First-principles data

formula, space group, case, theory, calculated smallest direct gap [eV]
Hg3Mg3Se5S, "Cm, No. 8", biaxially strained by +0.5% in the (001) plane, PBE, 0.301